Simulation summary

With PBEsol (partly with r²SCAN force constants) + T-matrix and Boltzmann transport, we obtain for Sc replacing Si in β-silicon nitride (q = -1, defect density 1×10²⁰ cm⁻³, without phonon-carrier scattering, orientational average) (remark: the same calculation in r2SCAN missed its lab check on dopants that give free carriers; the defect's scattering is probably a little low; this method makes the pure crystal's conductivity far too high) an added thermal resistivity at 300 K of 8.7 m K/kW.